First-principles data

Crystal  System  Functional  Remark  Result
reaction Cu(iPr-amd)* + O* → Cu* + CH3CH(CH3)NC(CH3)(O)NCH(CH3)CH3* on Cu(111)  iPr-amd: N,N'-diisopropylacetamidinate  rev-vdW-DF2  -  Cu-N distance in the transition state (breaking bond) 4.03 Å; C-O distance in the transition state (forming bond) 1.68 Å; magnitude of the transition state's imaginary frequency (rigid slab) 360 cm-1; net Bader charge on the adsorbate in the transition state -1.32 e; zero-point correction to the forward barrier -0.06 eV
adsorbed-state dissociation Cu(CH3CH(CH2)NC(CH3)NCH(CH3)CH3)* → Cu* + CH3CH(CH2)NC(CH3)NCH(CH3)CH3* on θ-CuAl2(001) terminated by Al  -  rev-vdW-DF2  the saddle has no imaginary mode on a rigid slab; the surface itself rearranges  Cu-N distance in the transition state (breaking bond) 2.86 Å; net Bader charge on the adsorbate in the transition state -2.32 e; zero-point correction to the forward barrier -0.01 eV